Calculated properties

According to HSE06 on r2SCAN+rVV10 geometries, the tetragonal (P42/nmc) phase of Hf0.5Zr0.5O2 doped with Y on 6.25% of cation sites, with 1.56% of the O sites vacant for charge compensation (epitaxially strained to the (001) plane of the polar phase at +1% biaxial strain, in its own lowest-energy orientation, single Hf15Zr15Y2O63 SQS) (remark: not checked against measurements; the tetragonal cell is distorted, and is tetragonal only on average) has a highest occupied state relative to that of the polar Pca2_1 film (anion alignment) of -0.07 eV and a conduction-band-minimum shift from the polar Pca21 film's value, anion-aligned of 0.74 eV. According to HSE06 on r2SCAN+rVV10 geometries, HfO2 (T phase, P42/nmc symmetry) (on a (101) polar-phase template at -2% epitaxial strain, each phase in its own minimum-energy orientation) (remark: not checked against measurements) has a highest occupied state relative to that of the polar Pca2_1 film (anion alignment) of -0.07 eV and a conduction-band-minimum shift from the polar Pca21 film's value, anion-aligned of 0.13 eV. According to HSE06 on r2SCAN+rVV10 geometries, Pca2₁ HfO2 with 6.25% Al on cation sites, compensated by vacancies on 1.56% of O sites (epitaxially strained to the (111) plane of the polar phase at +2% biaxial strain, in its own lowest-energy orientation, single Hf30Al2O63 SQS) (remark: not checked against measurements) has a highest occupied state relative to that of the polar Pca2_1 film (anion alignment) of 0.00 eV and a conduction-band-minimum shift from the polar Pca21 film's value, anion-aligned of 0.00 eV. According to HSE06 on r2SCAN+rVV10 geometries, Hf0.5Zr0.5O2 (T phase, P42/nmc symmetry) (epitaxially strained to the (111) plane of the polar phase at -3% biaxial strain, in its own lowest-energy orientation, single Hf16Zr16O64 SQS) (remark: not checked against measurements; the tetragonal cell is distorted, and is tetragonal only on average) has a highest occupied state relative to that of the polar Pca2_1 film (anion alignment) of -0.26 eV and a conduction-band-minimum shift from the polar Pca21 film's value, anion-aligned of 0.13 eV.